Calculations on Mg2SiGeSb4 (I-4) with TM yield a ΔE<sub>f</sub> of 0.00 eV per atom. Calculations on LiCaBO<sub>3</sub> (P-1) with M06-2X yield a calculated direct band gap of 9.109 eV. Calculations on Ag1 Al1 S3 Sn1 Te1 (P1) with PBEsol (remark: doubtful) yield a direction-averaged optical dielectric constant of 8.265 and an orientationally averaged refractive index in the long-wavelength limit of 2.875. Calculations on AgBaIrH6 (F-43m) with revTPSS yield an electron band mass of 0.68 mₑ. With LDA, we obtain for Rb2Sb2STeSe2 (P1) (remark: doubtful: it includes the strain energy of another functional's geometry) a mixing energy relative to Rb<sub>2</sub>Sb<sub>2</sub>SSe<sub>3</sub> and Rb<sub>2</sub>Sb<sub>2</sub>STe<sub>3</sub> in the P1 structure of 6.937 meV/atom. With HSE06, we obtain for Mg2Pd3Sb (P-3m1) a mean atomic volume of 16.6 Å³ per atom. Calculations on Pb<sub>3</sub>SSe<sub>2</sub> (P-3m1) with LDA (remark: without LO-TO splitting) yield a top zone-centre optical mode of 205 cm⁻¹. Calculations on Al<sub>4</sub>NP<sub>2</sub>Bi (Pmm2) with PET-OMAD-S (machine-learned potential) yield a minimum optical phonon frequency ω<sub>min</sub> at the Γ point (imaginary modes negative) of 55.40 cm⁻¹.